Calculated properties

Ti4BN3 (Pm-3m) by r2SCAN => density 5.118 g/cm^3, average nearest-neighbour interatomic distance 2.148 angstrom, cell parameter a 4.296 angstrom, mean distance d_avg of the 6 nearest atoms from the Ti site 2.148 angstrom
AgCaSeCl (R-3m), -1.5% (0001) biaxial strain by r2SCAN+D3(BJ) => calculated E_gap 2.1 eV
ordered Cd0.2Hg0.4Zn0.4Te (R3m) by mTASK => hole effective mass (harmonic mean over directions) 0.180 m_0
Mn5Fe3N2 (I4/mmm) by LDA (remark: doubtful: it includes the strain energy of another functional's geometry) => mixing enthalpy with respect to Pm-3m Mn4N and Pm-3m Fe4N -72.93 meV/atom
WTaCN (Pmn21) by optB88-vdW (remark: doubtful: it includes the strain energy of another functional's geometry) => formation enthalpy -0.5 eV per atom
SnCdSTe (Pmm2) by PBEsol+D3(BJ) => density of states N(E) averaged over approximately EF ± 0.2 eV 0.086 states/eV per atom
Y2Ru2Zn (Immm), +3.6% shear strain between [010] and [100] by LDA => density of states N(E) averaged over approximately EF ± 0.2 eV 0.811 states/eV per atom, E_strained − E_unstrained 3.378 meV/atom, shear stress σs 1.653 GPa
Sn3Al2Ba (P6/mmm) by PBEsol (remark: doubtful: it relaxed to a cell whose proportions differ from the given one's by over 8%) => calculated E_gap 0.0 eV
CdPdYGe2 (I-4m2) by r2SCAN => density 7.740 g/cm^3, average nearest-neighbour interatomic distance 2.648 angstrom, cell parameter a 4.163 angstrom, lattice parameter c 11.21 angstrom, mean distance d_avg of the 4 nearest atoms from the Cd site 2.627 angstrom
HfLiNO (Pmmn) by RS-DDH => calculated E_gap 3.4 eV
ordered W0.75Mo0.25S0.5Se1.5 (P3m1), ε_biax = +1.5% in the (0001) plane, all other strains zero by HISS => calculated E_gap 0.6 eV
potassium hexafluoroaurate (R-3) by PBEsol => wavenumber of the lowest-lying optical phonon at the Brillouin zone centre (negative if imaginary) 62.22 cm⁻¹, average electronic part of the relative permittivity 2.523, static refractive index n(0) averaged over directions 1.588, ne − no 0.048
SnVSSe3 (Cm) by r2SCAN+SOC => magnetization M 0.2 μ_B/atom
ordered PbSe0.2Te0.8 (C2/m), ε_biax = +3% in the (010) plane, all other strains zero by PBEsol => wavenumber of the lowest-lying optical phonon at the Brillouin zone centre (negative if imaginary) -33.60 cm⁻¹
VGe3S8 (Immm) by PBEsol+DMFT (remark: not the ground state) => calculated E_gap 0.0 eV
Sr2YAgF8 (I4/mmm) by HSE06 => calculated E_gap 5.4 eV